Simulation summary

At the DFT-r2SCAN level, C40 TaGe2 (space group P6422) shows a formation energy of -0.19 eV/atom.

At the DFT-PBEsol level, the (110) CaAuInGa surface (space group Cmc2₁, orthorhombic) (12.5 Å film) shows a surface energy of 1.01 J/m2.

At the DFT-PBEsol level, Li at the Ag position (Li_{Ag}) (next to 8 Ag and 4 Au) in Au₂Ag₃ (space group I4/mmm, tetragonal) (1 in 15) shows a density of states within about 0.4 eV of the Fermi level of 0.242 states/eV per atom.

According to DFT-HSE06, the (101) surface of CaY4Pt5 (space group P4/mmm) (10.2 Å film) has a density of states within about 0.2 eV of the Fermi level of 0.444 states/eV per atom.